{"compound": "reactant complex of the gas-phase ligand exchange Cu(hfac)(cod) + BH3 → CuH(cod) + BH2OC(CF3)(CHC(CF3)(O))", "system": "singlet; cod: 1,5-cyclooctadiene, hfac: hexafluoroacetylacetonate", "method": "ωB97M-V//ωB97X-D3(BJ)", "remark": "not checked against measurements", "ΔH_298 with respect to the isolated reactants [kJ mol⁻¹]": -60.7}
{"compound": "HCl/hexagonal La2O3(0001) at 7.5 HCl nm⁻², from the clean surface", "system": "reaction HCl(g) → HCl(surface, split or whole), 1.20 nm² supercell", "method": "HSE06//r2SCAN+rVV10", "remark": "not checked against measurements; a rebuilt layer, which a real surface needn't reach", "integral reaction energy at this coverage, averaged from zero coverage [eV]": -2.11, "coverage-averaged reaction energy, 5.8 nm⁻² → this coverage [eV]": -2.52}
{"compound": "cleavage of C2H2* to 2 CH* on Al/Co-terminated CoAl(110) at 4.4 AlCl nm⁻² precoverage", "system": "supercell area of 0.91 nm²", "method": "r2SCAN+rVV10//rev-vdW-DF2", "remark": "not checked against measurements; the slab's lower magnetic state isn't used", "reaction energy for separately adsorbed reactants and products [eV]": 0.46}
{"compound": "silicon", "space_group": "Fd-3m, No. 227", "system": "positive (interstitial-type) Frank partial with an Ru interstitial, Burgers vector 1/3⟨111⟩, line along ⟨110⟩, fault plane (111), core structure: 5/7 ring, with every atom fourfold, one defect per 15.4 Å of line", "method": "dielectric-dependent r2SCAN hybrid on r2SCAN geometries", "remark": "the same calculation in r2SCAN missed its lab check", "binding energy to the dislocation in charge state 0 (positive = attractive) [eV]": 1.14}
{"compound": "a single Fe adatom on bare β-Si3N4(0001)", "method": "rev-vdW-DF2", "remark": "the same calculation in r2SCAN+rVV10 missed its lab check on barriers; the surface is metastable, as it has a lower form", "lowest-barrier direction's hop activation energy [eV]": 1.698}
{"compound": "SiH3CH3* → CH3* + SiH3* on silicon-terminated tetragonal WSi2(112) with 18.5 preadsorbed W/nm²", "system": "supercell area of 1.24 nm²", "method": "r2SCAN+rVV10//rev-vdW-DF2", "remark": "the same calculation in rev-vdW-DF2 missed its lab check on clean surfaces' barriers; the layer is metastable; only an estimate, as no saddle converged; it binds differently on the clean surface; further bonds break past the saddle; the top lies below the separated reactants or products", "transition-state energy relative to that on the clean surface, both referenced to the gas phase [eV]": -4.06}
{"compound": "Ni(CH2CHCH2)2* dissociation to Ni(CH2CHCH2)* and CH2CHCH2* on the mixed Ni/Si termination of NiSi(010) (b < a < c setting)", "method": "harmonic transition-state theory on rev-vdW-DF2", "remark": "this method missed its lab check on barriers", "lg(k_fwd/s⁻¹) at 200 °C": 9.3, "lg(k_fwd/s⁻¹) at 300 °C": 10.2, "lg(k_fwd/s⁻¹) at 400 °C": 10.8, "lg(k_rev/s⁻¹) at 300 °C, site-normalised, unit coverages": 0.8, "log₁₀ of the surface reaction probability per collision from the gas phase at 300 °C": 0.0}
{"compound": "Ge–Si bond scission in aqueous GeH2(OH)-SiH3, a molecular model of SiGe, by H2O with the aid of NH3", "system": "1 M etchant, 3 more waters treated explicitly, associative channel, distinct from the lowest-lying path found", "method": "ωB97M-V/SMD//B3LYP-D4", "remark": "this method missed its lab check; ωB97M-V's barriers for Ge and SiGe are far above those from measured etch rates", "activation free energy at 25 °C (largest rise from the reactants or any earlier minimum) [kJ mol⁻¹]": 126.0}
{"compound": "amorphous Ga-Zn-O with Ga:Zn = 1:5", "system": "O atom (bonded to 4 Zn; 2.90 Å from the defect) at an O vacancy holding one H (charge +1; as H on metal; the missing O was bonded to 4 Zn; nearest metals Zn at 1.6 Å, Zn at 2.0 Å, Zn at 2.1 Å, Zn at 2.9 Å and Zn at 3.5 Å)", "method": "r2SCAN meta-GGA", "remark": "such values missed their lab check; a learned potential made the glass", "C_Q(¹⁷O) [MHz]": 2.42, "quadrupolar asymmetry": 0.55}
{"compound": "otherwise H-covered Si(001)-2×1, with its top layer of Ge", "system": "reaction GeH2C4H9* → GeH3* + CH2C(CH3)2(g) (β-hydride elimination; the group's β H atom goes to the Ge atom that bore the alkyl) at the two atoms of one dimer (Ge-GeH2C4H9 and Ge-H), cell area 2.36 nm²", "method": "HSE06-D3(BJ)//r2SCAN+rVV10 with a ωB97M-V cluster correction", "remark": "not checked against measurements", "activation energy [eV]": 3.59, "reverse energy barrier from the product state before desorption [eV]": 2.60}
{"compound": "Ta(110) bearing 3.3 terrace F per nm²", "system": "etch step *TaOF + *F → TaOF2(g) (the Ta is an adatom, and takes F from the terrace), 1.23 nm² supercell", "method": "r2SCAN+rVV10", "remark": "not checked against measurements; its electronic state is in doubt; the open-shell product is less sure", "product desorption energy [eV]": 4.37}
{"compound": "amorphous In-Ga-Zn oxide (In:Ga:Zn = 10:1:1)", "system": "In atom (bonded to 6 O at 2.12 to 2.27 Å), defect-free, quenched sample 7", "method": "r2SCAN with semicore states", "remark": "such values missed their lab check, which had only other elements; a learned potential made the glass", "nuclear quadrupole interaction constant C_Q(¹¹⁵In) [MHz]": -175}